Calculated properties

Ti2TaW2Mo4 [C2/m], (001) surface, 20.1 Å film / r2SCAN+SOC (remark: doubtful: it includes the strain energy of another functional's geometry) / surface energy: 2.68 J/m2
MnRh3Sc2 [Cmmm, No. 65], (100) facet, 6.5 Å film / DFT-r2SCAN / net magnetic moment: 0.78 μB/atom
Fe15Si [Pm-3m, No. 221], neutral antisite Si on the Fe sublattice (site 1 of 4), 32-atom cell / DFT-r2SCAN / mean outward shift of the defect site's first shell of neighbours: 0.006 Å / largest shift of a host atom: 0.032 Å
AsS2Y3 [P-3m1, No. 164], (11-20) facet, 5.9 Å film / r2SCAN+SOC (remark: doubtful: it includes the strain energy of another functional's geometry) / surface energy: 1.24 J/m2
BrCl5Rb2Ru [I4mm, No. 107] / DFT-r2SCAN / formation energy: -1.47 eV/atom
NTi2Zn MAX phase, vanadium substitutional on Ti, 1 in 16 / DFT-HSE06 / substitution energy: 0.84 eV
Si3Ti5 [P6_3/mcm, No. 193], Bi substitutional on Si, 1 in 18 / DFT-HSE06 / density of states within about 0.4 eV of the Fermi level: 0.428 states/eV per atom
Ca6O2SiSn [I4/mmm, No. 139] / MACE-MPA-0 (machine-learned potential) / formation energy: -1.61 eV/atom
N5TaTi2W2 [P3m1, No. 156], neutral O in an interstitial position, 40-atom cell, from the pure elements / DFT-HSE06 (remark: doubtful: it includes the strain energy of another functional's geometry) / formation energy: 0.10 eV
Ir2PdTi3 [P4/mmm, No. 123] / PET-OMat-S (machine-learned potential) / shear modulus (Hill average): 61.53 GPa / Young's modulus (Hill average): 166.5 GPa / elastic constant C11: 283.9 GPa / elastic constant C12: 126.3 GPa / elastic constant C13: 156.7 GPa / elastic constant C33: 249.7 GPa
MgHf2C [R3m], (11-20) surface, 4.9 Å film / BEEF-vdW (remark: doubtful: it includes the strain energy of another functional's geometry) / surface energy: 2.05 J/m2
BaNb4O6 [Cmmm, No. 65] / PBEsol+DMFT / largest lasting moment of a d shell in the paramagnet: 0.126 μB / largest instantaneous moment of a d shell: 1.545 μB
GePbC [P-3m1] / DFT-PBEsol / volume: 20.1 Å³/atom
Ca2Mg3Ag [P63/mmc], (10-10) surface, 10.5 Å film / DFT-r2SCAN / surface energy: 0.70 J/m2
MgO2 [Pa-3, No. 205], Lu substitutional on Mg, 1 in 16 / DFT (LDA) / net spin moment of the cell: 1 μB / largest spin moment on one atom: 0.056 μB
GaSi2Y2 [Immm, No. 71], (100) facet, 4.0 Å film / r2SCAN+D3(BJ) / surface energy: 1.42 J/m2
Pb7S3Se4 [Cm, No. 8], Cl substitutional on Se (site 1 of 4), 1 in 12 / vdW-DF-C09 (remark: doubtful: it includes the strain energy of another functional's geometry) / substitution energy: -0.47 eV
AsBiSc4Se2 [P2/m, No. 10], S substitutional on Se (site 2 of 2), 1 in 8 / r2SCAN+SOC / density of states within about 0.4 eV of the Fermi level: 0.438 states/eV per atom
AsIn4N2P [P-42m, No. 111], S substitutional on P, 1 in 4 / SevenNet-0 (machine-learned potential) / substitution energy: -0.92 eV
FeGe2Y [R-3m, No. 166], (11-20) facet, 8.0 Å film / DFT-HSE06 (remark: not the ground state; doubtful: it includes the strain energy of another functional's geometry) / surface energy: 0.81 J/m2
MnPd4Ti3 [P4/mmm, No. 123], neutral Ti-site vacancy (14-fold site), 32-atom cell, from the pure elements / DFT-PBEsol / formation energy: 3.79 eV
Mn2Fe5Co [P-6m2], (11-20) surface, 3.7 Å film / DFT-HSE06 (remark: doubtful: the cells may differ in a second way, such as a distortion that only some of them made, so their differences needn't come from the stated change) / density of states within about 0.2 eV of the Fermi level: 0.234 states/eV per atom / spin polarisation near the Fermi level: -5.54 % / largest spin moment on one atom: 4.061 μB
AlMo5Nb6 [C2/m, No. 12], Sc substitutional on Nb (next to 2 Al, 6 Mo and 6 Nb), 1 in 12 / DFT-PBEsol / density of states within about 0.4 eV of the Fermi level: 0.704 states/eV per atom
Al3Ge2La3Rh [P31m, No. 157], neutral antisite Al on the Ge sublattice, 27-atom cell, from the pure elements / DFT-r2SCAN / formation energy: 1.14 eV